DFT (PBEsol) predicts that tetragonal ZrInTe in No. 129 has an average volume per atom of 28.3 Å³/atom.
hybrid DFT (HSE06) gives orthorhombic In₃BAs₄ in No. 25 an average volume per atom of 24.1 Å³/atom.